| crystal | case | functional | remark | out-of-plane electric field Ez inside the film (negative if antiparallel to P) [MV/cm] |
|---|---|---|---|---|
| shorted metal-ferroelectric-metal structure of Pca2_1 Hf₀.₅Zr₀.₅O₂(001) with Ti-terminated TiN(111) as top and bottom electrodes | 8 cation planes thick, ordered alloy, rock-salt TiN strained to fit the film, abrupt single-domain model, polarization counted from cubic fluorite, with 1/6 O added for each outermost cation at its top interface, polarized away from the top interface | PBEsol on r2SCAN+rVV10 geometries | not checked against measurements; the film became distorted at an interface | -2.3 |